B-substituted wurtzite AlN (8.33% cation-site substitution), zero external stress, random alloy modelled by one Al44B4N48 SQS by r2SCAN+rVV10 => effective coordination of Al atoms 4.0, average bond length of Al 1.883 Å, effective coordination of B atoms 4.0, average bond length of B 1.660 Å, effective coordination of N atoms 3.8, average bond length of N 1.851 Å
h-BN-like bulk AlN (layers kept flat) with 8.33 cat.% In filling consecutive basal planes one at a time, Al44In4N48 periodic cell, no epitaxial constraint, relaxed lattice by r2SCAN+rVV10 => effective coordination of Al atoms 4.6, average bond length of Al 1.952 Å, effective coordination of In atoms 4.7, average bond length of In 2.102 Å, effective coordination of N atoms 4.5, average bond length of N 1.961 Å
Y-doped rocksalt AlN with 50% of the cation sites substituted, zero external stress, random alloy modelled by one Al24Y24N48 SQS by r2SCAN+rVV10 => effective coordination of Al atoms 4.2, average bond length of Al 2.000 Å, effective coordination of Y atoms 5.5, average bond length of Y 2.356 Å, effective coordination of N atoms 4.1, average bond length of N 2.121 Å
Al0.75Sc0.25N:Y (16.7 cat%), layered hexagonal structure with the layers fixed flat, lattice-matched in plane to wurtzite (0001), biaxially strained by +2%, one SQS supercell (Al28Sc12Y8N48) by r2SCAN+rVV10 => effective coordination of Al atoms 3.7, average bond length of Al 1.923 Å, effective coordination of Y atoms 4.6, average bond length of Y 2.214 Å, effective coordination of Sc atoms 4.5, average bond length of Sc 2.096 Å
Hf-doped wurtzite AlN with Hf on 18.8% of cation sites and charge-compensating vacancies on 6.25% of cation sites, zero external stress, random alloy modelled by one Al36Hf9N48 SQS by r2SCAN+rVV10 => effective coordination of Al atoms 4.0, average bond length of Al 1.896 Å, effective coordination of Hf atoms 4.1, average bond length of Hf 2.058 Å, effective coordination of N atoms 3.6, average bond length of N 1.917 Å
antipolar orthorhombic (Pbca) HfO2 with Al on 12.5% of the cation sites, Ge on 6.25% of the cation sites and compensating vacancies on 3.12% of the O sites, stress-free, one quasi-random Hf26Al4Ge2O62 cell by r2SCAN+rVV10 => effective coordination of Al atoms 5.2, average bond length of Al 1.922 Å, effective coordination of Hf atoms 6.5, average bond length of Hf 2.118 Å, effective coordination of Ge atoms 5.0, average bond length of Ge 1.829 Å
wurtzite AlN co-doped with Mg (8.33% of cation sites) and Ge (8.33% of cation sites), zero external stress, random alloy modelled by one Al40Mg4Ge4N48 SQS by r2SCAN+rVV10 => effective coordination of Al atoms 3.9, average bond length of Al 1.888 Å, effective coordination of Mg atoms 4.0, average bond length of Mg 2.031 Å, effective coordination of Ge atoms 4.0, average bond length of Ge 1.878 Å
wurtzite AlN with In on 25% of the cation sites, with the dopants confined to every second basal plane, stress-free, Al36In12N48 cell by r2SCAN+rVV10 => effective coordination of Al atoms 4.0, average bond length of Al 1.912 Å, effective coordination of In atoms 4.0, average bond length of In 2.101 Å, effective coordination of N atoms 3.8, average bond length of N 1.940 Å
rock salt Al0.83Sc0.17N with In on 16.7% of the cation sites, stress-free, one quasi-random Al32Sc8In8N48 cell by r2SCAN+rVV10 => effective coordination of Al atoms 5.7, average bond length of Al 2.063 Å, effective coordination of Sc atoms 5.9, average bond length of Sc 2.179 Å, effective coordination of In atoms 5.9, average bond length of In 2.220 Å
P21/c monoclinic phase of Hf0.5Zr0.5O2 with Al dopants at 6.25% of cation sites and charge-neutralizing O vacancies at 1.56% of sites, εxx = εyy = +2% referred to the polar phase's (111) plane, this phase's own lowest-energy orientation, one SQS realization, Hf15Zr15Al2O63 by r2SCAN+rVV10 => effective coordination of Al atoms 5.4, average bond length of Al 1.947 Å, effective coordination of Hf atoms 6.6, average bond length of Hf 2.121 Å, effective coordination of Zr atoms 6.6, average bond length of Zr 2.130 Å
SrTiO3 (perovskite, 4 f.u.) with Al-for-Ti substitution (×2) and O vacancy (×1), lowest-energy config. found, stress = 0, SG P4/mmm by r2SCAN+rVV10 (remark: not checked against measurements) => Al-site ECoN 4.9, maximum displacement of aluminum atoms from their ideal sites 0.20 Å, average Ti bond length 1.961 Å, shortest Ti bond length 1.894 Å, Ti-site ECoN 5.9, maximum displacement of titanium atoms from their ideal sites 0.05 Å
B3-type AlN with cation-site occupancies of 12.5% Be and 12.5% Si, zero external stress, random alloy modelled by one Al36Be6Si6N48 SQS by r2SCAN+rVV10 => effective coordination of Al atoms 4.0, average bond length of Al 1.879 Å, effective coordination of Si atoms 3.9, average bond length of Si 1.765 Å, effective coordination of Be atoms 3.8, average bond length of Be 1.808 Å
layered hexagonal (held flat) Al0.75Sc0.25N with Ga on 16.7% of the cation sites, stress-free, one quasi-random Al28Sc12Ga8N48 cell by r2SCAN+rVV10 => effective coordination of Al atoms 4.5, average bond length of Al 1.968 Å, effective coordination of Ga atoms 4.4, average bond length of Ga 2.001 Å, effective coordination of Sc atoms 4.9, average bond length of Sc 2.108 Å
P21/c-phase ZrO2 with 6.25% of cation sites Al, 6.25% of cation sites Sc and 3.12% of O sites vacant to compensate charge, zero external stress, random alloy modelled by one Zr28Al2Sc2O62 SQS by r2SCAN+rVV10 => effective coordination of Al atoms 5.3, average bond length of Al 1.918 Å, effective coordination of Zr atoms 6.5, average bond length of Zr 2.130 Å, effective coordination of Sc atoms 6.7, average bond length of Sc 2.156 Å
Al0.67Sc0.33N:Ga (8.33 cat%), layered hexagonal structure with the layers fixed flat, lattice-matched in plane to wurtzite (0001), biaxially strained by 0%, one SQS supercell (Al28Sc16Ga4N48) by r2SCAN+rVV10 => effective coordination of Al atoms 3.5, average bond length of Al 1.859 Å, effective coordination of Sc atoms 4.3, average bond length of Sc 2.044 Å, effective coordination of Ga atoms 3.3, average bond length of Ga 1.876 Å
wurtzite AlN co-doped with Mg (8.33% of cation sites) and Ti (8.33% of cation sites), (0001) layer biaxially strained by -1%, one Al40Mg4Ti4N48 quasirandom cell, no configurational averaging by r2SCAN+rVV10 => effective coordination of Al atoms 4.0, average bond length of Al 1.882 Å, effective coordination of Mg atoms 4.0, average bond length of Mg 2.031 Å, effective coordination of Ti atoms 3.9, average bond length of Ti 1.915 Å